Calculated properties

Crystal  Case  Theory  Remark  Result
2×1-reconstructed clean Si(001)  reaction In (second layer) + Si (top layer) → In (top layer) + Si (second layer) (direct exchange between the top two layers; the two bonded atoms swap places directly, with no adatom or vacancy to help), surface cell area 2.36 nm²  r2SCAN+rVV10  not checked against measurements; the surface rearranged as it relaxed  E_rxn -0.67 eV
the gas-phase reaction BaCp2 → BaCp + Cp  -  a collision-limit estimate on ωB97M(2)//PBE0-D3(BJ)  not checked against measurements  upper-bound log10 k(p→∞) at 200 °C, with k in s⁻¹ -23.1; upper-bound log10 k(p→∞) at 300 °C, with k in s⁻¹ -15.8; upper-bound log10 k(p→∞) at 400 °C, with k in s⁻¹ -10.7
fluorinated m-HfO2(001), with 7.6 bridging F per nm², after adsorbing 3.8 HF per nm²  surface unit cell of 1.05 nm²  HSE06//r2SCAN+rVV10  the starting surface has a lower form  valence band maximum of the slab relative to vacuum -9.11 eV; E_LUMO − E_vac of the slab -3.23 eV
α-cristobalite SiO2(101) with 4.9 single silanols per nm²  reaction O-H* + HfI4 → O-HfI3* + HI (first ligand exchange), 1.63 nm² cell  r2SCAN+rVV10  this method missed its lab check on barriers; a lower path may exist  surface reaction barrier from the adsorbed reactant, E_act 0.46 eV; relative energy of the transition state (zero = separated reactants) -0.59 eV; Ea,rev (from an intermediate) 0.34 eV; overall energy barrier including desorption (largest rise from any state to a later one) 0.70 eV